formula, system, functional, remark, result
amorphous In-Ga-Zn oxide (In:Ga:Zn = 5:1:6), "O atom (bonded to 2 In and 2 Zn; 3.49 Å from the defect) at an O vacancy (charge 0; the missing O was bonded to 3 In and 1 Zn; nearest metals In at 1.5 Å, Zn at 1.8 Å, In at 2.3 Å, In at 2.9 Å and Zn at 3.3 Å)", HSE06 on r2SCAN geometries, such values missed their lab check; a learned potential made the glass, ¹⁷O quadrupole coupling C_Q (eQV_zz/h) 2.97 MHz
amorphous indium gallium oxide with an atomic In:Ga ratio of 1:1, "O atom (bonded to 2 In and 1 Ga; 3.24 Å from the defect) at interstitial H (charge -1; as H on metal; nearest metals Ga at 1.8 Å, In at 2.0 Å, In at 2.7 Å, In at 3.1 Å and In at 3.4 Å)", HSE06 on r2SCAN geometries, such values missed their lab check; a learned potential made the glass; usually not the lowest form at this charge; includes a lasting rearrangement of the glass, ¹⁷O quadrupole coupling C_Q (eQV_zz/h) 5.56 MHz
non-crystalline InGaZnO4 formed by cooling at 3 kelvin per picosecond, "O atom (bonded to 1 In, 1 Ga and 2 Zn; 3.91 Å from the defect) at interstitial H (charge -1; as H on metal; nearest metals Ga at 1.7 Å, Zn at 1.9 Å, Ga at 2.4 Å, Ga at 2.6 Å and Ga at 3.2 Å)", LAK on r2SCAN geometries, such values missed their lab check; a learned potential made the glass; usually not the lowest form at this charge, ¹⁷O quadrupole coupling C_Q (eQV_zz/h) -2.83 MHz
amorphous indium gallium zinc oxide with an atomic ratio of In:Ga:Zn = 2:1:2, "O atom (bonded to 1 In and 3 Zn; 3.47 Å from the defect) at interstitial H (charge -1; as a hydroxyl; nearest metals Zn at 2.5 Å, In at 2.6 Å, Ga at 2.6 Å, Zn at 2.6 Å and Zn at 2.7 Å)", DFT-r2SCAN, "such values missed their lab check; a learned potential made the glass; it may ionize in a larger cell; metals trap two of the electrons, and in HSE06 such forms are almost never as stable as charge +1", ¹⁷O quadrupole coupling C_Q (eQV_zz/h) -2.67 MHz; quadrupole asymmetry parameter η 0.79
amorphous indium gallium zinc oxide with an atomic ratio of In:Ga:Zn = 1:3:6, "O atom (bonded to 1 Ga and 3 Zn; 2.85 Å from the defect) at an O vacancy (charge 0; the missing O was bonded to 2 Ga and 2 Zn; nearest metals Ga at 1.4 Å, Ga at 1.6 Å, Zn at 2.1 Å, Zn at 2.5 Å and Zn at 3.3 Å)", HSE06 on r2SCAN geometries, such values missed their lab check; a learned potential made the glass, ¹⁷O quadrupole coupling C_Q (eQV_zz/h) -1.70 MHz
amorphous indium gallium zinc oxide with an atomic ratio of In:Ga:Zn = 2:1:1, "O atom (bonded to 2 In at 1.99 Å), defect-free quenched configuration #5", HSE06 on r2SCAN geometries, such values missed their lab check; a learned potential made the glass, ¹⁷O quadrupole coupling C_Q (eQV_zz/h) 6.08 MHz
amorphous indium gallium zinc oxide with an atomic ratio of In:Ga:Zn = 1:1:2, "O atom (bonded to 1 Ga and 2 Zn; 3.25 Å from the defect) at an O vacancy holding two H (charge +2; as one H on metal and a hydroxyl; the missing O was bonded to 2 In and 2 Zn; nearest metals Zn at 1.8 Å, In at 2.1 Å, In at 2.4 Å, Zn at 3.0 Å and Ga at 3.4 Å)", HSE06 on r2SCAN geometries, such values missed their lab check; a learned potential made the glass, ¹⁷O quadrupole coupling C_Q (eQV_zz/h) 3.53 MHz
In2O3 with an amorphous structure, "O atom (bonded to 4 In; 3.92 Å from the defect) at interstitial H (charge -1; as H on metal; nearest metals In at 1.8 Å, In at 2.0 Å, In at 2.2 Å, In at 3.0 Å and In at 3.4 Å)", LAK on r2SCAN geometries, such values missed their lab check; a learned potential made the glass; usually not the lowest form at this charge; includes a lasting rearrangement of the glass, ¹⁷O quadrupole coupling C_Q (eQV_zz/h) -2.61 MHz